B-tantalum(V) oxide in #15, (001)-oriented surface, 13.4 Å thick film by DFT (PBEsol) => surface energy per unit area 1.69 J/m^2
Ru2Cu3Al5 in #12, (110)-oriented surface, 11.9 Å thick film by DFT (r2SCAN) (remark: doubtful: it includes the strain energy of another functional's geometry) => surface energy per unit area 1.89 J/m^2